Computed values

Task: estimate the r2SCAN+rVV10 result for FeTaTe2 (P21/c) (remark: the magnetic order is undecided).
Answer: magnetic moment 0.5 Bohr magnetons per atom

Task: estimate the r2SCAN+rVV10 result for monoclinic CsBSe3 (P21/c, no. 14).
Answer: magnetic moment 0.0 Bohr magnetons per atom

Q: What does r2SCAN+rVV10 give for orthorhombic Ta3Al (Cmcm, no. 63)?
A: The magnetic moment is 0.0 Bohr magnetons per atom.

Q: What does r2SCAN give for monoclinic Sr2Co2O5 (Cc, no. 9)?
A: The magnetic moment is 0.0 Bohr magnetons per atom.

Task: estimate the r2SCAN+U result for BaMn3O6 (P21/c).
Answer: magnetic moment 0.0 Bohr magnetons per atom

Task: estimate the r2SCANh result for Ag8InGa7O16 (P1).
Answer: magnetic moment 0.0 Bohr magnetons per atom

Q: What does r2SCAN+rVV10 give for orthorhombic Ba7Al4Sb9 (Pmmn, no. 59)?
A: The magnetic moment is 0.0 Bohr magnetons per atom.

Q: What does r2SCAN+D4 give for orthorhombic La3AlC3 (Pmma, no. 51)?
A: The magnetic moment is 0.0 Bohr magnetons per atom.